First-principles data

crystal & space group & system & theory & result \\
\hline
Pt6 Sn1 Zn1 & P4/mmm & uniaxially strained by -2.4% along [001] & DFT-PBE & lattice constant a 5.703 Å; unit-cell edge length c 3.901 Å; calculated density 17.73 g/cm³; average nearest-neighbor distance 2.790 Å; shortest Sn–X distance (X in the first shell) 2.837 Å; longest Sn bond length in the first coordination shell 2.851 Å \\
ordered Al$_{0.5}$In$_{1.5}$O$_3$ & R3 & - & GLLB-SC & calculated smallest valence-to-conduction band gap at the same k-point 3.600 eV \\